cubic SnPb₃SeS₃ (#221) by HSE06 => calculated E_gap 0.28 eV
Rb2HfF6 (P-3m1) by PBE => ΔH_f -3.47 eV/atom